Computed values

Within HSE06+D3(BJ), a sheet of HfTi2VSe8 (P2/m) (1 layer) is found to have a calculated band gap of 0.0 eV.
Within HSE12s, Rh₂CoNi₅Ag₄ (P1) is found to have a calculated band gap of 0.0 eV.
the TaV₂Fe₃ (101) surface (P4/mmm) (10.7 Å film) was studied in r²SCAN+rVV10, where its calculated band gap equals 0.0 eV.
Within HSE06 hybrid DFT, Cs₂PdHgCl₆ (I4/mmm) is found to have a calculated band gap of 2.9 eV.
Within HSE12s, the Rh₃Ga (111) surface (Pm3̄m) (8.8 Å film) is found to have a calculated band gap of 0.0 eV.
the PtPd₂Ag₆ (100) surface (C2/m) (4.2 Å film) was studied in HSE06 hybrid DFT, where its calculated band gap equals 0.0 eV.
RbKN₆ (I422) was studied in GW (G0W0 from r²SCAN), where its calculated band gap equals 7.3 eV.
Within HSE06 hybrid DFT, the W₇Cr₆ (101̄1) surface (R3̄m) (12.4 Å film) is found to have a calculated band gap of 0.0 eV.
An atomically thin sheet of CuBiSeTe (R3̄m) (2 layers) was studied in TM, where its calculated band gap equals 0.5 eV.
the Cd₄HgSeTe₄ (010) surface (Imm2) (11.4 Å film) was studied in r2SCAN meta-GGA, where its calculated band gap equals 1.1 eV.
Within HSE12, Cu₂ZnSiO₄ (C2/m) is found to have a calculated band gap of 3.1 eV.
Within DFT (PBEsol), the (11-20) surface of Mg2Au4AgAl (R-3m) (4.5 Å film) is found to have a calculated band gap of 0.0 eV.